| Crystal | Case | Method | Remark | Shortest K–F bond length, q = +1 [Å] |
|---|---|---|---|---|
| fluorite calcium difluoride | K at an interstitial site (K_i) | HSE06 | this charge state isn't settled | 2.40 |